Within r2SCAN, InVO4 (Cmcm) is found to have a bulk modulus of 88 GPa. In the lab, it shows a bulk modulus of 69 GPa (CrVO4-type). Within r2SCAN, Zr2BS MAX phase is found to have a bulk modulus of 148 GPa. Within r2SCAN, NaAgGa2O4 (P21) is found to have a bulk modulus of 93 GPa. NaPb4S5 (Immm) was studied in r2SCAN+rVV10, where its bulk modulus equals 54 GPa. Within r2SCAN+rVV10, CuAl3As2Te2 (P-4m2) is found to have a bulk modulus of 68 GPa. Within r2SCAN+U, Mg2Mn3O8 (R-3m) is found to have a bulk modulus of 159 GPa. Within r2SCAN, Rb2AlH2F3 (Cmmm) is found to have a bulk modulus of 26 GPa. Within r2SCAN, LiMgIrSn (F-43m) is found to have a bulk modulus of 112 GPa.